Calculated properties

| formula | case | functional | result |
|---|---|---|---|
| tetragonal germania | (N_O + H_i) complex, Cs-symmetric defect, net charge +1 | RPBE at r2SCAN's lattice | H–O bond length at the defect 0.999 angstrom; H···O distance from the defect H atom to the nearest acceptor it points toward 1.842 angstrom; ⟨d(N–Ge)⟩ over 3 Ge neighbors of the defect N 1.904 angstrom |
| magnesia | (Na_Mg + H_i) complex, Cs-symmetric defect, net charge 0 | RPBE at r2SCAN's lattice | H–O bond length at the defect 0.973 angstrom; H···O distance from the defect H atom to the nearest acceptor it points toward 2.257 angstrom; Na–H bond length at the defect 1.801 angstrom |